## Fe₂CoRh(211) surface (Fm3̄m, no. 225)
DFT (r2SCAN) results
work function: 4.2 eV

## LaScSiO (P4/nmm, no. 129)
DFT (r2SCAN) results
formation energy: -1.8 eV per atom

## Ba₃Ir₂O₉ (P6₃/mmc, no. 194)
DFT (r2SCAN) results
bulk modulus: 64 GPa

## Mg4InGa3Sb4Se4 (Pm)
hybrid DFT (HSE06) results
theoretical band gap: 1.4 eV

## LiSrP(101̄1) surface (P6₃/mmc, no. 194)
r²SCAN+rVV10 results
surface energy: 0.9 J/m²

## GaGeCN (R3m, no. 160)
DFT (r2SCAN) results
bulk modulus: 191 GPa

## Ni₂Zr₃S₆ (R3, no. 146)
r²SCAN+rVV10 results
electron mass in the lightest direction: 0.65 mₑ
electron mass in the heaviest direction: 1.01 mₑ
electrons' distance to the next band at their edge: 0.70 eV
electrons' least distance to the next band, among the states near their edge: 0.29 eV
distance from the electrons' edge to the other spin's: 0.00 eV
hole mass in the lightest direction: 0.29 mₑ

## AuAlS₂(211) surface (I4̄2d, no. 122)
DFT (r2SCAN) results
remark: perhaps lowered by a distortion
surface energy: 0.3 J/m²

## LuOF (F4̄3m, no. 216)
DFT (r2SCAN) results
density: 9.46 g/cm³
energy above competing phases: 74 meV/atom
cohesive energy: 6.76 eV/atom

## HfMnNi₄Ga₂(0001) surface (R3̄m, no. 166)
DFT (r2SCAN) results
surface energy: 1.8 J/m²

## HfTaNbON₄ (Cmc2₁, no. 36)
DFT (r2SCAN) results
magnetic moment: 0.0 μB per atom

## ScO (P6̄m2, no. 187)
DFT (r2SCAN) results
density: 4.46 g/cm³
cohesive energy: 6.40 eV/atom

## BaCo2Ge2 (I4/mmm)
DFT (r2SCAN) results
largest atomic moment: 1.30 μB
magnetisation: 0.00 T
size of the spin polarisation at Fermi level: 0.00 %
lead of parallel spins over the best other order: -26 meV per magnetic atom

## PtAuTe₂ (R3m, no. 160), spin-orbit: if heavy
the bands' velocities (r²SCAN, with PBEsol's spin-orbit correction) results
plasma energy in r2SCAN, with any correction for spin-orbit coupling: 4.50 eV

## Os₂NBr₈ (C2/m, no. 12)
rev-vdW-DF2 results
theoretical band gap: 0.0 eV

## 15R-ZnS
DFT (r2SCAN) results
lattice thermal conductivity along a at 300 K by the Boltzmann equation in r2SCAN: 32.51 W/(m K)
lattice thermal conductivity along b at 300 K by the Boltzmann equation in r2SCAN: 32.51 W/(m K)
lattice thermal conductivity along c at 300 K by the Boltzmann equation in r2SCAN: 32.77 W/(m K)
free path beyond which half of the heat is carried at 300 K by the Boltzmann equation in r2SCAN: 319.7 nm
mean lattice thermal conductivity with one isotope of each element at 300 K by the Boltzmann equation in r2SCAN: 35.81 W/(m K)
share of the heat-carrying phonons' scattering that is by four-phonon collisions at 300 K by the Boltzmann equation in r2SCAN: 21.4 %
experimental value: ZnS (phase not stated): thermal conductivity = 27 W/(m K) (grade ZnS(m)); ZnS (wurtzite, P63mc): thermal conductivity = 27 W/(m K) (in the basal plane)